With SevenNet-l3i5 (machine-learned potential), we obtain for PtAg3 [Pm-3m] a lowest q = 0 optical phonon frequency ν_opt (minus sign if imaginary) of 113.0 1/cm. With DFT-PBEsol, we obtain for ordered GaP0.5Sb0.5 [P-4m2] ((001) biaxial strain, ε = +0.5%) a lowest q = 0 optical phonon frequency ν_opt (minus sign if imaginary) of 66.31 1/cm. With PET-OMat-S (machine-learned potential), we obtain for SbSe3 [P4/mmm] a lowest q = 0 optical phonon frequency ν_opt (minus sign if imaginary) of 36.63 1/cm. With MACE-MPA-0 (machine-learned potential), we obtain for iridium hafnium vanadium oxide (IrHf2VO8) [Cmm2] a lowest q = 0 optical phonon frequency ν_opt (minus sign if imaginary) of 92.92 1/cm.